Calculated properties

| Formula | Space group | Functional | Remark | ΔE_mix vs. C2/m Ca3V2O8 and C2/m Sr3V2O8 [meV atom⁻¹] |
|---|---|---|---|---|
| monoclinic SrCa2V2O8 | C2/m | HSE | doubtful: the cell and its end members may not have kept one structure | 2.098 |